With HSE06@PBE, we obtain for a freestanding sheet of CaO2Sn (in-plane ε_xx = ε_yy = -1.6%) a CBM depth below vacuum of 1.78 eV. With LAK, we obtain for Br2CuF2Sb [P4mm] a calculated band gap E_g of 0.00 eV.